DFT results

1. SiI3CH2CHCH2 on Ni/Si-terminated NiSi(111): RPBE//rev-vdW-DF2 (remark: the same calculation in rev-vdW-DF2 missed its lab check) E_ads (negative if bound) -0.43 eV, formation energy referenced to gas-phase CH4, SiH4, HI and H2 1.06 eV
2. SiCl4 on amorphous SiO2 with 4.1 Si-CH3 groups/nm², intact molecule, surface coverage 0.69 nm^-2: rev-vdW-DF2//r2SCAN+rVV10 (remark: not checked against measurements; one small patch, and a learned potential made the glass; at best metastable, as a reacted form is lower in r2SCAN+rVV10) adsorption energy E_ads (negative = exothermic) -0.38 eV
3. RuO3 adsorbate on Ru(0001): r2SCAN+rVV10//rev-vdW-DF2 (remark: the same calculation in rev-vdW-DF2 missed its lab check) E_ads (negative if bound) -5.59 eV, formation energy relative to Ru(s), H2O(g) and H2(g) 1.11 eV
4. atomic N adsorbed on fluorinated rutile TiO2(110), with 5.2 terminal F and 5.2 bridging F per nm², surface concentration 0.87E14 cm-2: ωB97M-V//r2SCAN+rVV10 (remark: not checked against measurements; depends on the slab's thickness; the surface is metastable, as it has a lower form) adsorption energy E_ads (negative = exothermic) -0.18 eV, ΔE_ads relative to ½ N2(g) 4.83 eV